First-principles data

Compound  Space group  Case  Theory  Remark  Result
La2Fe3  P-3m1  (10-10) surface plane, 10.5 Å slab  r2SCAN  -  density of states N(E) averaged over approximately E_F ± 0.2 eV 0.854 states/eV per atom; spin polarisation of the electronic states near the Fermi level -22.18 %; highest spin moment of any atom 2.415 Bohr magnetons
YZrGe  P4/nmm  (100) surface plane, 16.5 Å slab  HSE06  -  WF 3.57 eV
Cr3CN  Cmcm  -  r2SCAN  -  cell volume per atom 8.7 A^3/atom
Zn2SnO4 (zinc orthostannate)  Cmmm  (110) surface plane, 14.4 Å slab  WC  doubtful: it includes the strain energy of another functional's geometry  surface energy per unit area 0.45 J m-2
YAgAl  P-62m  (10-10) surface plane, 6.2 Å slab  vdW-DF3-opt2  -  WF 3.34 eV
Hf2MnB2  P4/mbm  (101) surface plane, 8.7 Å slab  HSE06  -  density of states N(E) averaged over approximately E_F ± 0.2 eV 0.274 states/eV per atom; spin polarisation of the electronic states near the Fermi level -1.95 %; highest spin moment of any atom 3.878 Bohr magnetons
RuP3  P-1  Sn substituting for P (site 4 of 6), 1 in 36  vdW-DF2  doubtful: it includes the strain energy of another functional's geometry  energy of substitution 2.34 eV
Tl3OAt  P63/mmc  (10-10) surface plane, 12.4 Å slab  HSE06  -  ionization potential 5.41 eV
AgIn4  I4/m  (001) surface plane, 7.3 Å slab  HISS  doubtful: the cell's symmetry or starting geometry may have kept it from a lower structure  density of states N(E) averaged over approximately E_F ± 0.2 eV 0.401 states/eV per atom
SrYPb6  Fm-3m  -  SCAN  -  cell volume per atom 29.5 A^3/atom
PtAuAg2  C2/m  (010) surface plane, 5.6 Å slab  LDA  -  theoretical band gap E_g 0.00 eV
ordered PbS0.75Se0.25  Pmmn  (100) surface plane, 6.3 Å slab  r2SCAN  -  WF 4.28 eV